Computed values

According to r2SCAN, the (100) surface of Hf3Si2 in P4/mbm (10.5 Å film) has an E$_{surf}$ of 2.49 J m-2.

According to r2SCAN, the orthorhombic Ca$_{2}$SnS$_{4}$(100) surface in Pbam, #55 (film thickness 7.0 Å) has an ionization energy of 5.52 eV.

At the PBEsol level, VW in Fd-3m shows an electronic DOS in a window of about ±0.2 eV centered on the Fermi energy of 0.878 states/eV per atom and a ⟨v$_{F}$⟩ of 5.230 10⁵ m/s.

At the HSE06 level, a Ge-on-Si substitution (next to 6 Ti and 3 Zr) in trigonal ZrTiSi in P31m, #157 (1 of 9 replaced) (remark: doubtful: it includes the strain energy of another functional's geometry) shows an energy of substitution of 0.31 eV.

At the r²SCAN+SOC level, the tetragonal BaZn$_{2}$Sb$_{2}$(100) surface in P4/nmm, #129 (film thickness 12.6 Å) (remark: doubtful: it includes the strain energy of another functional's geometry) shows an E$_{surf}$ of 0.40 J m-2.

At the mBEEF level, tetragonal CuNb$_{2}$Sb$_{3}$ in P$\bar{4}$m2, #115 shows a volume per atom of 19.2 A^3/atom.

According to PET-OMat-S (machine-learned potential), the monoclinic TiTa$_{2}$Te$_{4}$(110) surface in C2/m, #12 (film thickness 3.5 Å) has an E$_{surf}$ of 0.67 J m-2.

According to PBEsol, hexagonal Pt$_{2}$Ag$_{7}$ in P$\bar{6}$2m, #189 has a volume per atom of 16.4 A^3/atom.

At the PBEsol level, a neutral V vacancy in ScV4Al8 in I4/mmm (26-atom cell) shows an electronic DOS in a window of about ±0.4 eV centered on the Fermi energy of 0.780 states/eV per atom.

At the MVS level, a Si-on-N substitution (next to 1 Al, 2 Ga and 1 In) in monoclinic InGaAlN$_{3}$ in Cc, #9 (4.17% Si doping) shows a total spin magnetic moment of the cell of 0.997 μ_B and a highest spin magnetic moment among all atomic sites of 0.225 μ_B.

According to PBEsol+DMFT, the hexagonal CoAl$_{6}$Ge$_{2}$(10$\bar{1}$0) surface in P$\bar{6}$2m, #189 (film thickness 5.7 Å) has a largest paramagnetic-state d-shell local moment at long times of 0.134 μ_B, a max. d-shell μ$_{inst}$ of 1.325 μ_B and a quasiparticle mass enhancement of 1.093.

At the r²SCAN+D3(BJ) level, a neutral vacant La site (site 2 of 3) in hexagonal La$_{3}$YO$_{6}$ in P$\bar{6}$m2, #187 (30-site supercell) shows a total spin magnetic moment of the cell of 2.902 μ_B and a highest spin magnetic moment among all atomic sites of 0.290 μ_B.